Simulation summary

- monoclinic zirconium oxide [No. 14], Nb_Zr–Si_Zr center, charge -1, spin 1, about C1 symmetry, nucleus: O with 3 Zr at 2.15 to 2.22 Å and 1 Nb at 2.30 Å, 2.3 Å from the atom with the most spin: DD-PBE0 on HSE06 geometries ¹⁷O isotropic hyperfine coupling constant 1.79 MHz, anisotropic ¹⁷O hyperfine coupling constant b (A∥ = a + 2b) 0.99 MHz, ¹⁷O quadrupolar coupling constant CQ -1.33 MHz, spin-up minus spin-down electron count in the atom's Voronoi cell 0.042 electrons
- amorphous gallium-zinc oxide (1:5 Ga:Zn), O atom (bonded to 1 Ga and 3 Zn; 3.93 Å from the defect) at interstitial H (charge -1; as a hydroxyl; nearest metals Zn at 2.3 Å, Zn at 2.3 Å, Zn at 2.4 Å, Zn at 2.4 Å and Zn at 2.5 Å): r2SCAN meta-GGA (remark: such values missed their lab check; a learned potential made the glass; it may ionize in a larger cell; metals trap two of the electrons, and in HSE06 such forms are almost never as stable as charge +1; includes a lasting rearrangement of the glass) C_Q (e²qQ/h) of ¹⁷O -2.59 MHz, electric-field-gradient (EFG) asymmetry η 0.77
- polar orthorhombic (Pca21) HfO2 with Sc on 12.5% of the cation sites and W on 6.25% of the cation sites, stress-free, Hf26Sc4W2O64 SQS supercell, one configuration: r2SCAN+rVV10 effective coordination number of Sc 6.5, d_mean(Sc), bond length 2.150 Å, effective coordination number of Hf 6.7, d_mean(Hf), bond length 2.125 Å, effective coordination number of W 5.9, d_mean(W), bond length 1.945 Å
- alpha-Al2O3 [R-3c], Y on Al's site next to interstitial H, charge 0, spin 1/2, about C1 symmetry, nucleus: Y with 6 O at 2.06 to 2.29 Å, part of the defect, 2.78 Å from the atom with the most spin: PBEsol on HSE06 geometries (remark: this charge is never the stable one) spin-up minus spin-down electron count in the atom's Voronoi cell -0.002 electrons
- lone chlorine adatom on otherwise adsorbate-free β-Si3N4(0001): rev-vdW-DF2 (remark: the same calculation in r2SCAN+rVV10 missed its lab check on barriers; the search for paths was incomplete; the adatom is metastable, as it's lower once it enters or rearranges the surface; it may sink or react before it hops; the surface is metastable, as it has a lower form) Ea for hopping along the fast-diffusion direction 1.893 eV
- the gas-phase dissociation CoCp(SMe2) → Co(SMe2) + Cp: PBE0-D3(BJ)//ωB97X-D3(BJ) (remark: not checked against measurements; a ground state's spin is unsure) dissociation energy at 0 K 3.67 eV
- CH3C(CH2)N on CoSi2(111) with Si termination and an Co precoverage of 2.7 per nm², surface cell area 1.12 nm²: r2SCAN+rVV10//rev-vdW-DF2 (remark: the same calculation in rev-vdW-DF2 missed its lab check on clean surfaces; may include the slab's own magnetism) E_form (ref. CH4(g), NH3(g), H2(g)) 2.75 eV, adsorption energy penalty vs. the clean surface (positive = weaker binding) 0.40 eV
- fluorinated m-HfO2(-111) with 18.3 F/nm², reaction Hf(dmae)2* + 2 F* → Hf vacancy + HfF2(dmae)2(g) (dmae = 2-dimethylaminoethoxide) at a top Hf atom (originally bonded to 6 F; already out on the surface, 6.3 Å from its lattice site), after surface restructuring, in a cell of 1.31 nm²: ωB97M-V//r2SCAN+rVV10 (remark: not checked against measurements; includes a rearrangement of the surface; the last uptake includes an O atom's return to its site; the surface has many rebuilt forms, and lower ones may exist; the surface is metastable, as it has a lower form) energy cost of releasing the etch product from the surface into the gas phase 3.97 eV